DFT results

Q: What does GGA-PBE give for Zn2InAl3O8 in Cm (-1.5% biaxial strain in the (010) plane)?
A: The E_strain is 4.424 meV per atom and the average of the two in-plane principal stresses (tension taken as positive) is -4.379 GPa.

Q: What does MACE-MPA-0 (machine-learned potential) give for MgLa4P4O in P-43m?
A: The G_VRH is 34.94 GPa, the E_VRH is 89.49 GPa, the c11 is 90.50 GPa, the c12 is 56.78 GPa and the c44 is 56.65 GPa.

Q: What does r²SCAN give for the potassium lanthanum hafnium oxide KLaHf2O6 in Amm2 (under 4 GPa pressure)?
A: The theoretical bandgap is 3.87 eV.

Q: What does GGA-PBEsol give for cubic Co3O4?
A: The crystallographic density Dx is 6.292 g/cc, the mean distance to the closest neighbouring atom is 1.899 Å, the a-axis lattice constant is 7.981 Å and the avg. 1NN shell distance (Co site) is 1.901 Å.
When Co3O4 (Fd-3m) is measured, the density is 6.11 g/cm³ (cubic, 298 K) and a = 8.084 Å (spinel).

Task: estimate the r²SCAN result for the Au-Cu-Sn compound AuCu2Sn3 in Cm (-0.75% (001) biaxial strain).
Answer: mean atomic volume 20.0 Å^3/atom

Task: estimate the PET-OMat-S (machine-learned potential) result for the Ag-In-Sn compound Ag6InSn in P4/mmm (remark: without LO-TO splitting).
Answer: highest optical phonon frequency at Γ 136 cm-1

Task: estimate the GFN1-xTB (tight binding) result for a 2D sheet of W2MoS4Se2 (biaxially strained in plane by -3%).
Answer: theoretical bandgap 2.05 eV

Task: estimate the GGA-PBE result for ordered SrTi0.5Hf0.5O3 in Amm2.
Answer: mean atomic volume 13.4 Å^3/atom

Task: estimate the MACE-MPA-0 (machine-learned potential) result for the hafnium titanium vanadium nitride HfTi3VN5 in Cm.
Answer: E_f -1.64 eV/atom

Q: What does r²SCAN give for the zirconium chromium nitride ZrCrN2 in P4/mmm?
A: The mean atomic volume is 10.9 Å^3/atom.

Q: What does r²SCAN give for Pt5Te4 in P21/c?
A: The mean atomic volume is 21.8 Å^3/atom.

Q: What does WC give for the strontium nitride Sr2N in R-3m (uniaxial strain ∥ [0001]: +2.4%)?
A: The mean atomic volume is 28.5 Å^3/atom.

Task: estimate the GGA-PBE result for the tantalum vanadium selenide TaVSe5 in I4mm.
Answer: N(E) within ~0.2 eV of EF 0.629 states/eV per atom and electron spin polarization in an energy window around EF 13.16 %

Q: What does mBJ give for HfTiSiGeO8 in I-4m2?
A: The directional harmonic mean hole mass ⟨1/mh*⟩⁻¹ is 3.073 m0.

Task: estimate the mBJ result for the strontium zirconium titanium oxide Sr3ZrTi2O9 in P-3m1 ([11-20]–[0001] shear strain: +1.5%).
Answer: theoretical smallest direct gap 3.434 eV

Q: What does revTPSS give for the manganese ruthenium platinum carbide Mn6RuPtC2 in P4/mmm (with the lattice vectors of Mn6RuPtN2) (remark: doubtful)?
A: The net spin moment is 0.87 μB/atom.

Q: What does HSE06@PBE give for ordered Hf0.5Zr0.5SiO4 in I-4m2?
A: The theoretical bandgap is 6.97 eV.

Q: What does SevenNet-0 (machine-learned potential) give for GeHfO4 in P21/m?
A: The frequency of the lowest Γ-point optical mode (negative values denote imaginary frequencies) is 21.54 cm-1.

Q: What does LAK give for D022-TiGa3 (+1.6% biaxial strain parallel to (100), zero out-of-plane strain)?
A: The theoretical bandgap is 0.00 eV.
Measurements on unstrained TiGa3 (tetragonal, I4/mmm) find a band gap of 0 eV (a metal, no gap).

Task: estimate the PBE+D3(BJ) result for AlB3N4 in Pmm2 (under 4 GPa pressure).
Answer: a-axis lattice constant 2.628 Å, b 5.909 Å, c 4.693 Å, crystallographic density Dx 2.630 g/cc, mean distance to the closest neighbouring atom 1.494 Å and minimum distance from Al to its nearest neighbors 1.657 Å

Task: estimate the SCAN result for the strontium lead tin oxide SrPbSn2O6 in I-42m.
Answer: directional harmonic mean hole mass ⟨1/mh*⟩⁻¹ 1.565 m0

Q: What does GGA-PBEsol give for the Mn-Fe-Ni compound MnFe2Ni9 in P4/mmm (+0.8% (001) biaxial strain)?
A: The mean atomic volume is 10.7 Å^3/atom.

Task: estimate the GFN1-xTB (tight binding) result for the niobium tungsten sulfide NbW3S8 in Cm (uniaxial strain ∥ [010]: -1%).
Answer: N(E) within ~0.4 eV of EF 0.543 states/eV per atom, E_strain 0.838 meV per atom and uniaxial stress (tension positive) -1.706 GPa

Task: estimate the GW (G₀W₀@PBE) result for the gallium aluminum phosphide Ga2AlP3 in I-4m2 (under 2 GPa pressure).
Answer: theoretical bandgap 2.22 eV